LDA gives orthorhombic Br1 Cs1 I3 Pb1 Rb1 (Imm2, orthorhombic) (remark: doubtful: it includes the strain energy of another functional's geometry) a mixing energy relative to Cs₂PbBrI₃ and Rb₂PbBrI₃ in the Immm structure of 0.209 meV atom⁻¹.